a film of cubic ZrRh3(100) on half-Heusler LiAlGe(100) was studied in r2SCAN+rVV10, where its shortest interatomic distance across the interface equals 2.41 Å and its interface dipole (ID) equals 0.775 eV.
I4/mcm CuAl2(101) on I4/mmm K2HgO2(101), fit 4 was studied in r2SCAN+rVV10, where its shortest interatomic distance across the interface equals 1.70 Å and its interface dipole (ID) equals 3.38 eV.
a film of fcc Al(111) on β-Mg2V2O7(001), lattice match 2 was studied in r2SCAN+rVV10, where its shortest interatomic distance across the interface equals 1.86 Å and its interface dipole (ID) equals -0.285 eV.
Within r2SCAN+rVV10, P-4m2 InGaSb2(100) [zincblende (110)] on I-42d CuAlTe2(001) is found to have a shortest interatomic distance across the interface of 2.50 Å and an interface dipole (ID) of -0.882 eV.